Calculated properties

r2SCAN meta-GGA predicts that silicon boron oxide glass (B/(Si+B) = 0.05) (remark: a learned potential made the glass) has a static dielectric constant ε$_{0}$ of 3.76. r2SCAN+rVV10 gives Hf-Al-La-O-N glass (cation ratio Hf:Al:La = 47:40:13, N/(N+O) = 0.27) (remark: a learned potential made the glass) a density of 6.975 g/cm³, a Young's modulus (Y) of 140 GPa, an average cation CN of 5.39, a mean bond distance of 2.091 angstrom and an energy of formation ΔE$_{f}$ of -2.96 eV atom⁻¹.